DFT results

Cs2CaMgCl6 in Fm-3m was studied in r2SCAN+rVV10, where its volume equals 28.0 Å³/atom.
Hg3Ge20Si3 in Pm-3n was studied in DFT-HSE06, where its calculated band gap equals 1.25 eV.
Within r2SCAN+rVV10, fcc Ca is found to have a formation energy of 0.00 eV/atom.
Within DFT-r2SCAN, Co2MnN3 in Imm2 is found to have a formation energy of -0.11 eV/atom.
Within DFT-r2SCAN, RhIrGe in Pnma is found to have a density of 14.40 g/cm³, an energy above competing phases of 81 meV/atom, a cohesive energy of 5.77 eV/atom and a states at Fermi level of 0.57 per eV per atom.
PbCu4Au3O12 in Im-3 was studied in DFT-r2SCAN, where its bulk modulus equals 186 GPa.
Within r2SCAN+rVV10, Ba3ScRuAsO4 in P4/nmm is found to have a surface energy of the lowest termination of the easiest face of 0.56 J/m² and a work function of the lowest termination of the easiest face of 1.76 eV.
ZrRhGe(100) in Pnma was studied in DFT-r2SCAN, where its work function equals 2.79 eV.
V5S8 in C2/m was studied in DFT-r2SCAN, where its shear modulus equals 51 GPa and its Young's modulus equals 124 GPa.
YFe2O5 in P-1 was studied in r2SCAN+U (remark: the magnetic order is undecided), where its largest atomic moment equals 3.67 μB, its magnetisation equals 0.00 T and its lead of parallel spins over the best other order equals -71 meV per magnetic atom.
Within DFT-HSE06, NaHfO(AsO4) in Pna21 is found to have a calculated least direct gap of 5.48 eV and a calculated band gap with spin-orbit coupling of 5.48 eV.
Within PBE0, AlCrTa2O8 in Cmm2 is found to have a calculated band gap of 5.08 eV.
double perovskite Ca3WO6 was studied in DFT-HSE06, where its calculated least direct gap equals 4.90 eV.
Within r2SCAN+rVV10, SrLuMgGa2Se6F in P312 is found to have a volume of 25.6 Å³/atom.
Within DFT-HSE06, Sr2HfZrO6 in P21/c is found to have a net magnetic moment of 0.00 μB/atom.
Within DFT-r2SCAN, Ag4Zn3 in I4/mmm is found to have a formation energy of -0.03 eV/atom.
CdZn3CrON4 in P1 was studied in DFT-HSE06, where its calculated least direct gap equals 2.41 eV.
Within DFT-HSE06, ZnIn2TiN4 in Pmn21 is found to have a calculated least direct gap of 3.10 eV, a calculated band gap with spin-orbit coupling of 2.74 eV, a density of 6.06 g/cm³ and an energy above competing phases of 57 meV/atom.
Within DFT-r2SCAN, Zr4O2N3 in R-3m is found to have a bulk modulus of 165 GPa.
Mg6Rh5Au(132) in Cmmm was studied in DFT-r2SCAN, where its work function equals 4.27 eV.
CaNi4O8(01-15) in R-3m was studied in r2SCAN+U (remark: may be polar), where its surface energy equals 0.96 J/m2.
Zr3CoSi3 in C2/m was studied in DFT-r2SCAN, where its largest atomic moment equals 0.92 μB, its magnetisation equals 0.00 T, its size of the spin polarisation at Fermi level equals 0.00 % and its lead of parallel spins over the best other order equals -13 meV per magnetic atom.
Within DFT-r2SCAN, Y2Ge5(111) in Pmmn is found to have a surface energy of 0.93 J/m2.
Within DFT-r2SCAN, PbTh3O8 in I-43m is found to have a bulk modulus of 177 GPa.